## a-SiO2/largely crystalline HfO2 with a layer of (Sc,Ga)O_x, Sc:Ga = 75:25
r2SCAN with HSE06's opening results
remark: a learned potential made the glass
calculated E_g(slab): 5.064 eV

## Si2CN4 (100)/Ru (0001) stack
r2SCAN+rVV10 results
remark: this method missed its lab check
static dielectric constant κ of the film's parent bulk crystal perpendicular to the interface: 5.17
bulk high-frequency dielectric constant of the film material along the film normal: 2.85

## Au/amorphous ZrO2 interface
DFT (r2SCAN) results
remark: a learned potential made the glass
vacuum work function of the separated metal slab: 5.140 eV
work per unit area to separate the interface without relaxation: 0.396 J/m²

## interface between Gd and β-Ga2O3 (-201)
DFT (r2SCAN) results
specific interfacial energy: -6.79 J/m²

## GaSe/HfNBr heterobilayer
r2SCAN+rVV10 with HSE06 band edges results
remark: this method failed a lab check: barrier for holes
VBO (HfNBr − GaSe): -0.660 eV

## amorphous Si0.8Sn0.2O2 on top of 4H-SiC
dielectric-dependent PBE0 results
remark: a learned potential made the glass
calculated insulator bandgap E_g: 7.338 eV

## Cu (111)/rhombohedral perovskite-type LaAlO3 (10−10) interface
r2SCAN+rVV10 results
remark: this method failed a lab check: a work of adhesion's change between two substrates
work of separation W_sep: 0.96 J/m²
work of adhesion (lesser of the work of separation and twice the metal surface energy): 0.96 J/m²
equilibrium contact angle: 119 deg

## Pt (001)/monoclinic tungsten trioxide-type WO3 (010) interface
r2SCAN+rVV10 with HSE06 band edges results
Schottky barrier Φ_n: 0.14 eV